Calculated properties

r2SCAN+rVV10 run on adsorbate-free Ru (0001) facet, surface Ru atom (bonded to 9 Ru, and to C and Ru of the adsorbate; level with the adsorbate-free surface's top heavy atom) beside intact adsorbed (benzene)(1,3-cyclohexadiene)ruthenium, adsorbed at an areal density of 0.99/nm² (remark: partly dissociated, with a bond stretched by over 18%; at best metastable, as a reacted form is lower) finished: shortest bond length Ru-Ru = 2.61 Å, longest bond length Ru-Ru = 2.78 Å, bond length Ru-C (to the adsorbate) = 2.25 Å, bond length Ru-Ru (to the adsorbate) = 2.64 Å